monoclinic hafnium oxide, Mn on the Hf site, net spin 4 μB at charge -1 and 5 μB at charge -2 by DD-r²SCAN (remark: the host also self-traps holes; such values missed their lab check) → vertical luminescence energy for valence-band hole capture, initial defect charge -2 1.72 eV, vertical photoionization energy for hole emission from charge state -1 4.79 eV
4H-silicon carbide, Au on the Si site, on the hexagonal site of Si, net spin 1 μB at charge -2 and 0 μB at charge -3 by HSE (remark: such energies were too low in their lab check) → vertical luminescence energy for conduction-band electron capture, initial defect charge -2 0.22 eV, vertical photoionisation energy for electron release from charge state -3 0.73 eV, vertical luminescence energy for valence-band hole capture, initial defect charge -3 2.41 eV, vertical photoionization energy for hole emission from charge state -2 2.92 eV
beta-silicon nitride (space group P63/m, no. 176), N antisite on the Si site, net spin 0 μB at charge +1 and 1 μB at charge 0 by HSE (remark: such energies were too low in their lab check) → vertical luminescence energy for conduction-band electron capture, initial defect charge +1 2.04 eV, vertical photoionisation energy for electron release from charge state 0 5.65 eV, vertical luminescence energy for valence-band hole capture, initial defect charge 0 0.11 eV, vertical photoionization energy for hole emission from charge state +1 3.72 eV
wurtzite gallium nitride, Ga antisite on the N site, net spin 2 μB at charge +2 and 3 μB at charge +1 by r²SCAN (remark: such energies were too low in their lab check) → vertical luminescence energy for conduction-band electron capture, initial defect charge +2 1.06 eV, vertical photoionisation energy for electron release from charge state +1 2.20 eV, vertical luminescence energy for valence-band hole capture, initial defect charge +1 0.16 eV, vertical photoionization energy for hole emission from charge state +2 1.30 eV
low quartz (silica), O interstitial, net spin 1 μB at charge +1 and 0 μB at charge 0, in a metastable form at charge +1 by HSE (remark: such energies were too low in their lab check) → vertical luminescence energy for conduction-band electron capture, initial defect charge +1 4.77 eV, vertical photoionization energy for hole emission from charge state +1 3.06 eV
diamond cubic silicon, substitutional C next to substitutional As, net spin 1 μB at charge 0 and 0 μB at charge -1 by DD-r²SCAN (remark: the pair isn't bound at some charges; such values missed their lab check) → vertical luminescence energy for conduction-band electron capture, initial defect charge 0 0.11 eV, vertical photoionisation energy for electron release from charge state -1 0.38 eV, vertical luminescence energy for valence-band hole capture, initial defect charge -1 0.76 eV, vertical photoionization energy for hole emission from charge state 0 1.03 eV
β-gallium oxide, Li on the Ga site, on the Ga site with 4 O neighbours at a mean 1.84 Å, net spin 3 μB at charge +1 and 2 μB at charge 0, in a metastable form at charge 0 by HISS (remark: the spin is unsure; such values missed their lab check) → vertical luminescence energy for conduction-band electron capture, initial defect charge +1 2.20 eV, vertical photoionisation energy for electron release from charge state 0 5.05 eV
monoclinic zirconia, Os on the Zr site, net spin 1 μB at charge -3 and 0 μB at charge -4, in a metastable form at charge -4 by HSE (remark: one charge is never the lowest (negative U); it has rearranged away from the named sites; the host also self-traps holes; such energies were too low in their lab check) → vertical luminescence energy for valence-band hole capture, initial defect charge -4 4.36 eV